Cu5GaAl2 (space group I4/mmm) | PBEsol | DOS within ~0.2 eV of EF 0.215 states/eV per atom
Ru4PdSi5 (space group P4/mmm) | HISS | DOS within ~0.2 eV of EF 0.132 states/eV per atom
(110)-oriented MgLa2Al surface (space group P4/mmm), 8.0 Å film | TASK (remark: doubtful: the cells may differ in a second way, such as a distortion that only some of them made, so their differences needn't come from the stated change) | DOS within ~0.2 eV of EF 0.705 states/eV per atom
(100)-oriented Au2AgIn surface (space group I-4m2), 4.1 Å film | HSEsol+SOC (remark: doubtful) | DOS within ~0.2 eV of EF 0.198 states/eV per atom
(110)-oriented Rh4Al surface (space group I4/m), 12.6 Å film | HSE06 | DOS within ~0.2 eV of EF 0.569 states/eV per atom
Hf3Au2CuAl3 (space group P-62m) | LDA | DOS within ~0.2 eV of EF 0.383 states/eV per atom
TiAlN2 (space group R-3m), (11-20) surface, 4.3 Å film | r2SCAN | DOS within ~0.2 eV of EF 0.553 states/eV per atom
(110)-oriented Pd2Au2Ag3 surface (space group C2/m), 11.0 Å film | HSE06 | DOS within ~0.2 eV of EF 0.236 states/eV per atom
(110)-oriented MoRu3Al2 surface (space group P4/mmm), 8.4 Å film | r2SCAN | DOS within ~0.2 eV of EF 0.582 states/eV per atom
(001)-oriented Hf6MnZn5 surface (space group Immm), 13.7 Å film | HSE06 | DOS within ~0.2 eV of EF 0.539 states/eV per atom
(11-20)-oriented TaWC2 surface (space group P-6m2), 4.4 Å film | SOGGA | DOS within ~0.2 eV of EF 0.645 states/eV per atom
IrRhZnGa (space group F-43m) | HSE12 | DOS within ~0.2 eV of EF 0.188 states/eV per atom | mean Fermi velocity ⟨vF⟩ 11.85 10⁵ m/s
(001)-oriented NpSi surface (space group Cmcm), 6.8 Å film | PBEsol | DOS within ~0.2 eV of EF 2.489 states/eV per atom
Sr6RhSb2, slab cut parallel to the (10-10) plane, about 8 Å thick (on the ordered crystal's own axes), with Na for the outermost Sr | HSE06 | DOS within ~0.2 eV of EF 0.275 states/eV per atom
(11-20)-oriented Ta3W2Mo surface (space group P3m1), 6.8 Å film | rev-vdW-DF2 (remark: doubtful) | DOS within ~0.2 eV of EF 0.998 states/eV per atom
RuCoNi2 (space group R-3m) | PBEsol | DOS within ~0.2 eV of EF 1.351 states/eV per atom | mean Fermi velocity ⟨vF⟩ 2.860 10⁵ m/s | spin polarisation near the Fermi level -34.21 % | largest on-site spin moment 1.712 μB
(110)-oriented TiTa2Nb2 surface (space group C2/m), 13.0 Å film | r2SCAN | DOS within ~0.2 eV of EF 1.397 states/eV per atom
(010)-oriented TaPd2 surface (space group Immm), 9.6 Å film | r2SCAN+SOC | DOS within ~0.2 eV of EF 0.728 states/eV per atom
(110)-oriented RuPtP surface (space group F-43m), 7.8 Å film | HSE06 | DOS within ~0.2 eV of EF 0.366 states/eV per atom
(110)-oriented BaAu2Al3 surface (space group C2/m), 4.2 Å film | MS0 | DOS within ~0.2 eV of EF 0.384 states/eV per atom
(10-10)-oriented Y3CuGa2Al3 surface (space group P-62m), 12.0 Å film | PBEsol | DOS within ~0.2 eV of EF 0.465 states/eV per atom
SrAg2SbAs (space group P4/nmm) | HISS (remark: doubtful) | DOS within ~0.2 eV of EF 0.350 states/eV per atom
(100)-oriented Y4BiTe3 surface (space group I4/mmm), 9.2 Å film | HSE06 (remark: doubtful) | DOS within ~0.2 eV of EF 0.404 states/eV per atom
Au3Cu2, slab cut parallel to the (001) plane, about 13 Å thick ({111} on the underlying tetragonal axes) | HISS+SOC (remark: doubtful) | DOS within ~0.2 eV of EF 0.241 states/eV per atom